Simulation summary

| Formula | Space group | Functional | Calculated energy gap [eV] |
|---|---|---|---|
| Cs2SrTe2 | Ibam | HSE06 | 2.74 |